Calculated properties

[harmonic transition-state theory on optB88-vdW//rev-vdW-DF2] the reaction Al(CH3CH(CH2)CH3)3F* + ZrF3* → Al(CH3CH(CH2)CH3)2F* + Zr(CH3CH(CH2)CH3)F3* on Al-terminated D023-ZrAl3(110) (remark: the same calculation in rev-vdW-DF2 missed its lab check on barriers; the barrier may be too low, as DFT didn't follow the whole path): log10 of the forward rate constant in s⁻¹ at 200 °C, per site at unit coverages = 8.2, log10 of the forward rate constant in s⁻¹ at 300 °C, per site at unit coverages = 8.7, log10 of the forward rate constant in s⁻¹ at 400 °C, per site at unit coverages = 9.0, log10 of the reverse rate constant in s⁻¹ at 300 °C, per site at unit coverages = 4.2
[harmonic transition-state theory on RPBE//rev-vdW-DF2] dissociation of adsorbed Ir(hfac)(CO)2 into adsorbed Ir(CF3C(O)CC(CF3)O)(CO)2 and adsorbed H on Ir(111) carrying 4.3 preadsorbed C2H5 per nm², 1.61 nm² cell, hfac: hexafluoroacetylacetonate (remark: the barrier may be too high, as the path starts above the reactants' lowest state; may be too fast, as any rise to the separated fragments isn't counted; the reactant is unbound in this method, so this means little): log10(k1/s⁻¹), forward step, T = 200 °C = -9.6, log10(k1/s⁻¹), forward step, T = 300 °C = -5.7, log10(k1/s⁻¹), forward step, T = 400 °C = -2.9
[harmonic transition-state theory on optB88-vdW//rev-vdW-DF2] AlH2(CH3)_ads → AlH(CH3)_ads + H_ads on aluminum-terminated Ni2Al3(10-11) (remark: the same calculation in rev-vdW-DF2 missed its lab check on barriers): log10(k1/s⁻¹), forward step, T = 200 °C = 10.3, log10(k1/s⁻¹), forward step, T = 300 °C = 10.8, log10(k1/s⁻¹), forward step, T = 400 °C = 11.2, log10 of the reverse rate constant in s⁻¹ at 300 °C, per site at unit coverages = 9.7, log10 of the reactive uptake coefficient per gas-surface collision at T = 300 °C = 0.0
[harmonic transition-state theory on RPBE//rev-vdW-DF2] dissociation of adsorbed Co(CO)3(NO) into adsorbed Co(CO)2(NO) and CO on the Al/Co-terminated CoAl(110) surface bearing 4.4 CH3 per nm², supercell area of 0.91 nm² (remark: the layer rearranges into a higher form than its reference, and a lower one may exist; the saddle has no imaginary mode on a rigid slab; may be too fast, as any rise to the separated fragments isn't counted; further bonds break past the saddle): log10(k1/s⁻¹), forward step, T = 200 °C = 12.7, log10(k1/s⁻¹), forward step, T = 300 °C = 12.7, log10(k1/s⁻¹), forward step, T = 400 °C = 12.7
[harmonic transition-state theory on r2SCAN+rVV10//rev-vdW-DF2] the reaction Hf(NH)F* → HfNF* + H* on Hf/N-terminated HfN(100) (remark: the same calculation in rev-vdW-DF2 missed its lab check on barriers; the barrier may be too low, as DFT didn't follow the whole path): log10(k1/s⁻¹), forward step, T = 200 °C = 1.2, log10(k1/s⁻¹), forward step, T = 300 °C = 3.2, log10(k1/s⁻¹), forward step, T = 400 °C = 4.7, log10 of the reverse rate constant in s⁻¹ at 300 °C, per site at unit coverages = 4.3
[harmonic transition-state theory on RPBE//rev-vdW-DF2] CH2NH_ads → CH2N_ads + H_ads on aluminum-terminated NiAl(100): log10(k1/s⁻¹), forward step, T = 200 °C = -4.3, log10(k1/s⁻¹), forward step, T = 300 °C = -1.2, log10(k1/s⁻¹), forward step, T = 400 °C = 1.0, log10 of the reverse rate constant in s⁻¹ at 300 °C, per site at unit coverages = 0.8, log10 of the reactive uptake coefficient per gas-surface collision at T = 300 °C = -0.8
[harmonic transition-state theory on r2SCAN+rVV10//rev-vdW-DF2] RuCl2(CO)3(ads) → RuCl(CO)3(ads) + Cl(ads) on Ru(0001) at a Si precoverage of 11.8 nm⁻², supercell area of 1.02 nm² (remark: the same calculation in rev-vdW-DF2 missed its lab check on clean surfaces' barriers; the surface itself rearranges; an adsorbed state may be short-lived; it may split as it lands; the layer has a lower arrangement that the search missed; an earlier saddle may be higher; may be too fast, as any rise to the separated fragments isn't counted): log10(k1/s⁻¹), forward step, T = 200 °C = 11.9, log10(k1/s⁻¹), forward step, T = 300 °C = 12.1, log10(k1/s⁻¹), forward step, T = 400 °C = 12.2
[harmonic transition-state theory on rev-vdW-DF2] the reaction CCHCHCHCC* → CCHCHCHC* + C* on Si-terminated TiSi(210) (axes b < c < a) (remark: this method missed its lab check on barriers): log10(k1/s⁻¹), forward step, T = 200 °C = 0.5, log10(k1/s⁻¹), forward step, T = 300 °C = 2.7, log10(k1/s⁻¹), forward step, T = 400 °C = 4.3
[harmonic transition-state theory on rev-vdW-DF2] elementary step CC(O)CHC(CF2)O* → CC(O)CHC(CF)O* + F* on the Al/Cu-terminated η2-CuAl(001) surface, with cell axes ordered b < c < a (remark: this method missed its lab check on barriers; the surface itself rearranges): log10(k1/s⁻¹), forward step, T = 200 °C = 11.2, log10(k1/s⁻¹), forward step, T = 300 °C = 11.5, log10(k1/s⁻¹), forward step, T = 400 °C = 11.7, log10 of the reverse rate constant in s⁻¹ at 300 °C, per site at unit coverages = -3.0
[harmonic transition-state theory on RPBE//rev-vdW-DF2] breakup of surface-bound RhH(CO)4 into adsorbed RhH(CO)3 and CO fragments on the (111) face of rhodium already carrying 6.0 NH per square nanometer, supercell area of 1.01 nm² (remark: a bond is so stretched that an adsorbate may be little more than its pieces; the layer rearranges into a higher form than its reference, and a lower one may exist; an adsorbed state may be short-lived; it may split as it lands; no saddle, as the path falls straight to the products; may be too fast, as any rise to the separated fragments isn't counted): log10(k1/s⁻¹), forward step, T = 200 °C = 12.9, log10(k1/s⁻¹), forward step, T = 300 °C = 12.9, log10(k1/s⁻¹), forward step, T = 400 °C = 12.9
[harmonic transition-state theory on RPBE//rev-vdW-DF2] reaction Mo(CH2CHCH2)Cp(CO)2* → MoCp(CO)2* + CH2CHCH2* on Mo(321) precovered with 10.8 NH per nm², supercell area of 1.67 nm² (remark: an adsorbed state may be short-lived; it may split as it lands; only an estimate, as no saddle converged; may be too fast, as any rise to the separated fragments isn't counted; the reactant is unbound in this method, so this means little): log10(k1/s⁻¹), forward step, T = 200 °C = -11.1, log10(k1/s⁻¹), forward step, T = 300 °C = -7.1, log10(k1/s⁻¹), forward step, T = 400 °C = -4.3
[harmonic transition-state theory on optB88-vdW//rev-vdW-DF2] reaction Mo(PF3)6* → Mo(PF3)5* + PF3* on Si-terminated tetragonal MoSi2(112) precovered with 3.6 I per nm², supercell area of 1.65 nm² (remark: the same calculation in rev-vdW-DF2 missed its lab check on clean surfaces' barriers; the surface itself rearranges; only an estimate, as no saddle converged; may be too fast, as any rise to the separated fragments isn't counted): log10(k1/s⁻¹), forward step, T = 200 °C = -19.2, log10(k1/s⁻¹), forward step, T = 300 °C = -14.1, log10(k1/s⁻¹), forward step, T = 400 °C = -10.4, log10 of the probability of reaction per impinging gas molecule at 300 °C, provided the layer does not block it = -24.0
[harmonic transition-state theory on RPBE//rev-vdW-DF2] reaction SiH3CH3* → SiH2CH3* + H* on Si-terminated MnP-type RhSi(011) (axes b < a < c) precovered with 4.4 CH2CHCH2 per nm², supercell area of 1.58 nm² (remark: the barrier may be too high, as the path starts above the reactants' lowest state; the saddle is mainly another motion than the bond's breaking; the reactant is unbound in this method, so this means little): log10(k1/s⁻¹), forward step, T = 200 °C = -10.4, log10(k1/s⁻¹), forward step, T = 300 °C = -6.7, log10(k1/s⁻¹), forward step, T = 400 °C = -4.2
[harmonic transition-state theory on r2SCAN+rVV10//rev-vdW-DF2] the reaction Ti(CH3)Cl2* → TiCl2* + CH3* on Si/Ti-terminated Ti5Si3(0001) (remark: the same calculation in rev-vdW-DF2 missed its lab check on barriers; run without spin, with rev-vdW-DF2's change with spin added; the program warned about an electronic state): log10(k1/s⁻¹), forward step, T = 200 °C = 5.2, log10(k1/s⁻¹), forward step, T = 300 °C = 6.4, log10(k1/s⁻¹), forward step, T = 400 °C = 7.3, log10 of the reverse rate constant in s⁻¹ at 300 °C, per site at unit coverages = 1.9
[harmonic transition-state theory on optB88-vdW//rev-vdW-DF2] WO2Cl2* → WOCl2* + O* on I-precovered, Si-terminated tetragonal WSi2(112) (5.6 I/nm²), supercell area of 1.24 nm² (remark: the same calculation in rev-vdW-DF2 missed its lab check on clean surfaces' barriers; the surface itself rearranges; the layer rearranges into a lower form than its reference; an adsorbed state may be short-lived; counts from the reactant's rearranged layer; the top may be too high, as its layer is in a higher form than the reactant's; may include a further rebuilding of the surface; may be too fast, as any rise to the separated fragments isn't counted): log10(k1/s⁻¹), forward step, T = 200 °C = 5.9, log10(k1/s⁻¹), forward step, T = 300 °C = 7.1, log10(k1/s⁻¹), forward step, T = 400 °C = 8.0
[harmonic transition-state theory on rev-vdW-DF2] reaction Ru(acac)3* + H* → Ru(acac)2* + Hacac* on Al/Ru-terminated RuAl(110), Hacac: acetylacetone (enol), acac: acetylacetonate (remark: this method missed its lab check on barriers; the path may rise further; the barrier may be far too high, as the path may not begin at the reactant's lowest pose; only an estimate, as no saddle converged): log10 of the forward rate constant in s⁻¹ at 200 °C, per site at unit coverages = -11.5, log10 of the forward rate constant in s⁻¹ at 300 °C, per site at unit coverages = -7.4, log10 of the forward rate constant in s⁻¹ at 400 °C, per site at unit coverages = -4.6, log10 of the reverse rate constant in s⁻¹ at 300 °C, per site at unit coverages = -7.4
[harmonic transition-state theory on optB88-vdW//rev-vdW-DF2] reaction Ni(CH2CHCH2)(Cp)* → Ni(CH2CHCH2)* + (Cp)* on Ni/Si-terminated NiSi(010) (axes b < a < c) (remark: the same calculation in rev-vdW-DF2 missed its lab check on barriers): log10(k1/s⁻¹), forward step, T = 200 °C = 10.9, log10 of the reverse rate constant in s⁻¹ at 300 °C, per site at unit coverages = -3.0
[harmonic transition-state theory on r2SCAN+rVV10//rev-vdW-DF2] reaction SiIN(C(CH3)(NCH3))(CH3)* ⟶ SiN(C(CH3)(NCH3))(CH3)* + I* on a ScSi(010) slab terminated by Sc and Si (cell axes ordered c < a < b) (remark: the same calculation in rev-vdW-DF2 missed its lab check on barriers): log10(k1/s⁻¹), forward step, T = 200 °C = 12.0, log10(k1/s⁻¹), forward step, T = 300 °C = 12.1, log10(k1/s⁻¹), forward step, T = 400 °C = 12.2, log10 of the reverse rate constant in s⁻¹ at 300 °C, per site at unit coverages = -0.8
[harmonic transition-state theory on optB88-vdW//rev-vdW-DF2] the reaction Si3H8* → SiH3SiH2* + SiH3* on Si-terminated HfSi(210) (axes b < c < a) (remark: the same calculation in rev-vdW-DF2 missed its lab check on barriers; an adsorbate has partly split): log10(k1/s⁻¹), forward step, T = 200 °C = 11.5, log10(k1/s⁻¹), forward step, T = 300 °C = 11.7, log10(k1/s⁻¹), forward step, T = 400 °C = 11.8, log10 of the reverse rate constant in s⁻¹ at 300 °C, per site at unit coverages = 7.3
[harmonic transition-state theory on RPBE//rev-vdW-DF2] reaction Al(CH3)3* → Al(CH3)2* + CH3* on Al-terminated θ-CuAl2(001) precovered with 2.2 Me-amd per nm², 1.83 nm² cell, Me-amd: N,N'-dimethylacetamidinate (remark: the layer has a lower arrangement that the search missed; the reactant is unbound in this method, so this means little): log10(k1/s⁻¹), forward step, T = 200 °C = 6.6, log10(k1/s⁻¹), forward step, T = 300 °C = 7.4, log10(k1/s⁻¹), forward step, T = 400 °C = 8.0
[harmonic transition-state theory on rev-vdW-DF2] reaction SiH3N(CH3)2* → N(CH3)2* + SiH3* on Ni-terminated δ-Ni2Si(100) (axes b < a < c) precovered with 13.4 Si per nm², supercell area of 1.05 nm² (remark: this method missed its lab check on clean surfaces' barriers; the surface itself rearranges; may be too fast, as any rise to the separated fragments isn't counted): log10(k1/s⁻¹), forward step, T = 200 °C = 7.5, log10(k1/s⁻¹), forward step, T = 300 °C = 8.4, log10(k1/s⁻¹), forward step, T = 400 °C = 9.0, log10 of the reactive uptake coefficient per gas-surface collision at T = 300 °C = -1.7
[harmonic transition-state theory on rev-vdW-DF2] reaction Ti(CH3)Cl3* → TiCl3* + CH3* on Si-terminated C54-TiSi2(111) precovered with 3.7 N(CH3)2 per nm², supercell area of 1.36 nm² (remark: this method missed its lab check on clean surfaces' barriers; the barrier may be far too high, as the path may not begin at the reactant's lowest pose; may be too fast, as any rise to the separated fragments isn't counted): log10(k1/s⁻¹), forward step, T = 200 °C = 3.3, log10(k1/s⁻¹), forward step, T = 300 °C = 4.8, log10(k1/s⁻¹), forward step, T = 400 °C = 5.9
[harmonic transition-state theory on rev-vdW-DF2] surface reaction Si2Cl6* → SiCl2SiCl3* + Cl* over CoSi(100) (Co/Si termination) at an acac coverage of 2.6 per nm², 1.56 nm² cell, acac: acetylacetonate (remark: this method missed its lab check on clean surfaces' barriers; getting through the layer probably has a higher barrier; may be too fast, as any rise to the separated fragments isn't counted): log10(k1/s⁻¹), forward step, T = 200 °C = 2.8, log10(k1/s⁻¹), forward step, T = 300 °C = 4.3, log10(k1/s⁻¹), forward step, T = 400 °C = 5.4, log10 of the probability of reaction per impinging gas molecule at 300 °C, provided the layer does not block it = -8.5
[harmonic transition-state theory on RPBE//rev-vdW-DF2] HCHO* → CH2* + O* on Co/Si-terminated CoSi2(110): log10(k1/s⁻¹), forward step, T = 200 °C = 5.6, log10(k1/s⁻¹), forward step, T = 300 °C = 6.9, log10(k1/s⁻¹), forward step, T = 400 °C = 7.8, log10 of the reverse rate constant in s⁻¹ at 300 °C, per site at unit coverages = -4.3, log10 of the reactive uptake coefficient per gas-surface collision at T = 300 °C = -0.1